Simulation summary

one Re atom on a free-standing 1H-MoSe2 monolayer with a top-bottom Se vacancy pair at the closest possible separation, transition state for permeation through the layer
functional: r2SCAN+rVV10
sheet distortion energy (E_dist): 3.35 eV

lone lead atom on a free-standing one-layer GaS membrane with one missing S atom in the top face, transition state for permeation through the layer
functional: r2SCAN+rVV10
sheet distortion energy (E_dist): 5.88 eV